According to PBE, C4PdPtRb4 (C2/m, No. 12) has an average distance between Pd and its 2 nearest neighbours of 2.004 Å and an average distance between Pt and its 2 nearest neighbours of 1.983 Å.